{"formula": "CuYOSe", "sg": "P4/nmm, No. 129", "case": "free carriers (electrons)", "xc": "r²SCAN + spin-orbit coupling", "Seebeck coefficient α for a doping density of 1e+18/cm³ at room temperature [uV/K]": -336, "Seebeck coefficient α for a doping density of 1e+19/cm³ at room temperature [uV/K]": -155, "Seebeck coefficient α for a doping density of 1e+20/cm³ at room temperature [uV/K]": -45}
{"formula": "chalcopyrite-type CuPN₂", "xc": "r²SCAN", "per cent change in a-axis length for a unit-cell volume change of 1 per cent": 0.39, "percentage change in lattice constant c for a volume change of 1%": 0.22}
{"formula": "Al₄Sb₃As", "sg": "P4̄3m, No. 215", "xc": "r²SCAN+rVV10 and r²SCAN", "frequency of the strongest IR mode [cm^-1]": 326, "integrated intensity of the strongest infrared absorption band [km/mol]": 2076, "summed IR intensity ΣI_IR [km/mol]": 2085, "highest polar LO phonon frequency [cm^-1]": 350}
{"formula": "SnZnSr₂O₅", "sg": "Cmc2₁, No. 36", "xc": "r²SCAN", "calculated direct band gap [eV]": 2.36, "calculated band-gap energy (incl. SOC) [eV]": 2.36}
{"formula": "ZnLi₆O₄", "sg": "P4₂/nmc, No. 137", "xc": "r²SCAN", "energy above the convex hull [meV/atom]": 0.0, "cohesion energy [eV/atom]": 3.97, "theoretical density [g/cm^3]": 2.92}
{"formula": "C15 Zn₂Zr", "xc": "r²SCAN", "root-mean-square displacement of Zr along one axis at 0 K [Å]": 0.037, "root-mean-square displacement of Zn along one axis at 0 K [Å]": 0.043}
{"formula": "hcp Zn", "xc": "r²SCAN", "upper limit of the phonon spectrum [cm^-1]": 222, "mean vibrational frequency [cm^-1]": 125, "Debye temperature from the first moment of the phonon density of states [K]": 239, "largest phonon band gap [cm^-1]": 0, "zero-point energy [meV/atom]": 23.2, "constant-volume specific heat (Cv, 298 K) [J/g·K]": 0.369, "observed": "Debye temperature = 235 K (calorimetric, heat capacity Debye fit)"}
{"formula": "orthorhombic PdS₂", "xc": "r²SCAN + spin-orbit coupling", "remark": "The undoped crystal's own electrons and holes change the coefficient by 10 μV/K or more up to 10¹⁹ per cm³ at 300 K, up to 10²⁰ at 600 K and up to 10²⁰ at 900 K, and the second set's often at heavier doping and lower temperature too. Those values, of which some even have their sign reversed, hang on the gap, and on giving electrons and holes the same relaxation time. r2SCAN usually makes a gap too narrow. HSE06 gives these bands a gap of 0.86 eV", "intrinsic a-axis thermopower at room temperature [uV/K]": -214, "intrinsic a-axis thermopower at 600 K [uV/K]": -172, "intrinsic a-axis thermopower at 900 K [uV/K]": -149, "thermopower S (undoped, b direction, 300 K) [uV/K]": -244, "thermopower S (undoped, b direction, 600 K) [uV/K]": -200, "thermopower S (undoped, b direction, 900 K) [uV/K]": -171}
{"formula": "Ga₂Y₄O₉", "sg": "P2₁/c, No. 14", "xc": "r²SCAN", "energy above the convex hull [meV/atom]": 29, "cohesion energy [eV/atom]": 6.46, "theoretical density [g/cm^3]": 5.09}
{"formula": "ZrAg₂F₆", "sg": "P4₂/mnm, No. 136", "xc": "r²SCAN", "energy above the convex hull [meV/atom]": 53, "cohesion energy [eV/atom]": 4.60, "theoretical density [g/cm^3]": 4.64}
{"formula": "Ni₄Hf₃Sb₄", "sg": "I4̄2m, No. 121", "xc": "r²SCAN", "elastic stiffness C11 [GPa]": 226, "elastic stiffness C12 [GPa]": 72.6, "elastic stiffness C13 [GPa]": 71.3, "elastic stiffness C33 [GPa]": 219, "elastic stiffness C44 [GPa]": 67.2, "elastic stiffness C66 [GPa]": 73.2}
{"formula": "BaCaAl4O8", "sg": "Imm2", "case": "holes", "xc": "r²SCAN + spin-orbit coupling", "remark": "The holes are so heavy that they may hop rather than move in bands, which the calculation assumes", "Seebeck coefficient α for a doping density of 1e+18/cm³ at room temperature [uV/K]": 753, "Seebeck coefficient α for a doping density of 1e+19/cm³ at room temperature [uV/K]": 555, "Seebeck coefficient α for a doping density of 1e+20/cm³ at room temperature [uV/K]": 356, "Seebeck coefficient α for a doping density of 1e+21/cm³ at room temperature [uV/K]": 155}